Calculated properties

| compound | symmetry | case | method | remark | calculated band gap [eV] | measured |
|---|---|---|---|---|---|---|
| trirutile MgBi₂O₆ | - | - | r²SCAN+rVV10 | doubtful: the gap is so narrow that the bands may be crossed or inverted | 0.06 | band gap = 1.61 eV (trirutile) |
| Hf2TiRu | P4/mmm | -1.5% biaxial strain in the (001) plane | r2SCAN meta-GGA | - | 0.00 | - |
| CS2 | P42/mnm | at 1 GPa | DFT-LDA | - | 1.96 | - |
| HfCoSi | Pnma | - | WC | - | 0.00 | - |
| InGa2Al4P7 | Imm2 | - | evGW@r²SCAN | - | 2.07 | - |
| BiZnPTe | R-3m | -1% biaxial strain in the (0001) plane | DFT-LDA | - | 0.44 | - |
| NaZn₄As₃ | R-3m | - | r2SCAN meta-GGA | - | 0.41 | - |
| SnGe2SiO8 | P-4 | - | PBE0-1/3 | - | 6.68 | - |